| crystal | case | method | remark | result |
|---|---|---|---|---|
| thermal ALD of ZrSi2 on Si-terminated ZrSi2(021) (axes c < a < b) from Zr(CH3)2Cp2, then SiHCl3, then H2 | doses: 10 Pa for 2 s then 100 Pa for 10 s then 100 Pa for 10 s, with 5 s purges | a mean-field microkinetic model on rev-vdW-DF2 (worse than guessing on published processes) | this model missed its lab check; the model has no sink for the precursor's carbon, so any that stays limits growth; some by-products' volatility is assumed; saturation is unsure, as dense layers rebuild the surface; etching, with solid SiC favoured; that may be false, as this functional puts deposition too far uphill | net growth per cycle of silicon at a deposition temperature of 300 °C -0.31 atoms/nm²; net growth per cycle of zirconium at a deposition temperature of 300 °C -0.15 atoms/nm² |
| thermal ALD of TiSi2 by sequential Ti(C6H6)2, then SiH4, then H2 exposures on Si/Ti-terminated C54-type TiSi2(131) (axes ordered a < b < c) | doses: 10 Pa for 2 s then 100 Pa for 10 s then 100 Pa for 10 s, with 5 s purges | a mean-field microkinetic model on r2SCAN+rVV10//rev-vdW-DF2 (worse than guessing on published processes) | this model missed its lab check; the model has no sink for the precursor's carbon, so any that stays limits growth; saturation is unsure, as dense layers rebuild the surface; no growth of TiSi2, with solid SiC favoured; that may be false, as this functional puts deposition too far uphill | net growth per cycle of silicon at a deposition temperature of 100 °C 0.00 atoms/nm²; net growth per cycle of titanium at a deposition temperature of 100 °C 0.00 atoms/nm²; net growth per cycle of silicon at a deposition temperature of 200 °C 0.00 atoms/nm²; net growth per cycle of titanium at a deposition temperature of 200 °C 0.00 atoms/nm² |
| thermal atomic layer deposition of Ti5Si3 from Ti(C6H6)2 followed by SiH2Cl2 on the mixed Si/Ti-terminated Ti5Si3(0001) surface | doses: 10 Pa for 2 s then 100 Pa for 10 s, with 5 s purges | a mean-field microkinetic model on RPBE//rev-vdW-DF2 (worse than guessing on published processes) | this model missed its lab check; growth from the precursor alone may be false; the model has no sink for the precursor's carbon, so any that stays limits growth; some by-products' volatility is assumed; no growth of Ti5Si3, with solid TiCl3 favoured; that may be false, as this functional puts deposition too far uphill | net growth per cycle of silicon at a deposition temperature of 100 °C 0.00 atoms/nm²; net growth per cycle of titanium at a deposition temperature of 100 °C 0.00 atoms/nm²; net growth per cycle of silicon at a deposition temperature of 200 °C 0.00 atoms/nm²; net growth per cycle of titanium at a deposition temperature of 200 °C 0.00 atoms/nm² |
| thermally activated (plasma-free) ALD of WSi2 on tetragonal WSi2(112) with Si termination, half-cycles in the order W(C6H6)2, Si2H6 | doses: 10 Pa for 2 s then 100 Pa for 10 s, with 5 s purges | a mean-field microkinetic model on rev-vdW-DF2 (worse than guessing on published processes) | this model missed its lab check; the model has no sink for the precursor's carbon, so any that stays limits growth; saturation is unsure, as dense layers rebuild the surface; no growth of WSi2; that may be false, as this functional puts deposition too far uphill; the lack of growth may be false, as a ligand can't leave in the model | net growth per cycle of silicon at a deposition temperature of 100 °C 0.00 atoms/nm²; net growth per cycle of tungsten at a deposition temperature of 100 °C 0.00 atoms/nm² |
| thermal atomic layer deposition of TiSi on Si-terminated TiSi(210) (cell setting b < c < a) using Ti(C6H6)2 followed by Si2Cl6 and then H2 | doses: 10 Pa for 2 s then 100 Pa for 10 s then 100 Pa for 10 s, with 5 s purges | a mean-field microkinetic model on optB88-vdW//rev-vdW-DF2 (worse than guessing on published processes) | this model missed its lab check; the model has no sink for the precursor's carbon, so any that stays limits growth; some by-products' volatility is assumed; no growth of TiSi, with solid SiC favoured; that may be false, as this functional puts deposition too far uphill | net growth per cycle of silicon at a deposition temperature of 200 °C 0.00 atoms/nm²; net growth per cycle of titanium at a deposition temperature of 200 °C 0.00 atoms/nm² |